Simulation summary

- TiSi2 in Immm: r2SCAN meta-GGA (remark: doubtful: it includes the strain energy of another functional's geometry) energy per atom referenced to the Fddd structure 173.0 meV per atom